Simulation summary

crystal, symmetry, functional, mean atomic volume [A^3/atom]
FeCa₂O₃, "C2/m, no. 12", r²SCAN+U, 12